Simulation summary

With HSE06, we obtain for Cs$_2$TiF$_2$Br$_4$ [No. 12] a strong-absorption onset (α = 10 μm⁻¹) of 3.115 eV, a R(589 nm) of 9.175 %, an optical constant n at 589 nm of 1.869, an Im(ñ) at 589 nm of 0.000, an optical constant n at 193 nm of 1.434 and an Im(ñ) at 193 nm of 0.199.
With HSE06, we obtain for AgGaO$_2$ [No. 33] a strong-absorption onset (α = 10 μm⁻¹) of 4.378 eV, a R(589 nm) of 12.05 %, an optical constant n at 589 nm of 2.058, an Im(ñ) at 589 nm of 0.092, an optical constant n at 193 nm of 1.972 and an Im(ñ) at 193 nm of 0.445.